DFT results

Q: What does GGA-PBEsol give for InAlGaN2Sb (Cm, monoclinic) ((1,1) superlattice)?
A: The calculated energy gap is 0.00 eV.